First-principles data

Formula, Space group, Case, Method, Remark, Energy of substitution [eV]
trigonal Fr3HCl2, P-3m1, "barium at the francium position (next to 3 Cl and 3 H), 1 out of 12", r²SCAN+D3(BJ), "doubtful: the cell, or its vacuum, may be too small for this result", 0.14
cubic Pb2K2O3, I2_13, "fluorine at the oxygen position, 1 out of 12", SevenNet-0 (machine-learned potential), -, -1.27
monoclinic Zr3Hf2C5, C2/m, "oxygen at the carbon position (next to 4 Hf and 2 Zr), 1 out of 15", SevenNet-l3i5 (machine-learned potential), -, -3.94
CrIr7, Fm-3m, "Ni substituting for Cr, 1 in 4", r²SCAN+rVV10, doubtful, 0.97
tetragonal Pd2Ge, I4/mmm, "zinc at the germanium position, 1 out of 8", DFT-r2SCAN, -, 0.15
orthorhombic SnHf2GeO8, Cmm2, "titanium at the tin position, 1 out of 4", DFT-HSE06, -, -4.59
beta-tungsten diphosphide, -, "scandium at the tungsten position, 1 out of 12", r²SCAN+rVV10, doubtful: it includes the strain energy of another functional's geometry, -0.93
C14 TaCo2, P63/mmc, "Zr substituting for Co (site 1 of 2), 1 in 24", PET-OMat-S (machine-learned potential), -, 0.90
hexagonal Al3Cu2La, P6/mmm, "silver at the copper position, 1 out of 18", DFT-PBEsol, -, 0.19
tetragonal InPt9Ta2, P4/mmm, "zirconium at the tantalum position, 1 out of 4", DFT-r2SCAN, -, -1.99
rhombohedral chrome carbide, R-3c, "tungsten at the chromium position, 1 out of 24", mBEEF, doubtful: it includes the strain energy of another functional's geometry, -0.19
Ag7Al3, Pm, "Cd substituting for Ag (site 3 of 7), 1 in 28", DFT-r2SCAN, -, -0.05
trigonal SnSrGe, P3m1, "indium at the tin position, 1 out of 9", DFT-PBEsol, doubtful, -0.05
WAlC2, P3m1, "N substituting for C (next to 1 Al and 3 W), 1 in 18", r²SCAN+rVV10, doubtful: it includes the strain energy of another functional's geometry, -1.50
rhombohedral CoLaH6, R-3m, "neodymium at the lanthanum position, 1 out of 4", DFT-PBEsol, -, 0.45
hexagonal GeSi2C2Sn, P6_3mc, "arsenic at the tin position, 1 out of 8", DFT-PBEsol, -, 1.24